crystal & symmetry & system & method & remark & step-induced dipole moment μ per edge repeat (μ > 0 lowers the work function) [D] \\
\hline
W & Im-3m & step along [010] on the (100) surface, unreconstructed, one layer high, from the vicinal (501) surface with terraces 7.9 Å wide & DFT-PBEsol & such dipoles came out smaller than the few measured ones & 0.065 \\
Co & Fm$\bar{3}$m, cubic & non-close-packed step running along [11$\bar{2}$] on the (111) surface, non-reconstructed (243) vicinal slab, 1 ML step height, 7.3 Å terrace width & LDA on rescaled PBEsol geometries & such dipoles came out smaller than the few measured ones & 0.406 \\